DFT results

F_S in galena (lead monosulfide) in Fm-3m, cubic was studied in DD-RSH-CAM (remark: further charges may be stable), where its trap level Et − Ev (+/0) equals 0.57 eV and its trap depth Ec − Et (+/0) equals 0.00 eV. Within hybrid DFT (HSE06), a (010)-oriented PdAu2F8 surface in P2_1/c, monoclinic (F-terminated, with Au beneath, from the bulk band edges) is found to have an ionization energy of 10.18 eV. Within DFT (r2SCAN), a statistically disordered mixed crystal of LuxBi1−xVO4 (x = 0.875) in I4_1/amd, tetragonal is found to have an average lutetium–oxygen nearest-neighbour (NN) separation of 2.33 Å and an average bismuth–oxygen nearest-neighbour (NN) separation of 2.41 Å. Within r2SCAN with HSE06 band edges, Li_Mg in BaMg3TiN4 in Cm, monoclinic (site 2a at 0.18 0 0.56) is found to have a ZPL (e⁻ capture at q = 0) of 2.60 eV, a Franck–Condon shift for electron capture at charge 0 of 0.53 eV, a mean energy of the phonons coupled to electron capture by a center of charge 0 of 55 meV, a lower bound on the Huang–Rhys factor S for electron capture in charge state 0 of 9.6, a classical electron capture barrier ΔEb (initial charge 0) of 2.04 eV and a free-to-bound emission peak (radiative electron capture, initial q = 0) of 2.07 eV.